At the r2SCAN level, ZrPd16Au8Zn11Al12 (P-3m1, No. 164) shows a volume of 14.9 A^3/atom.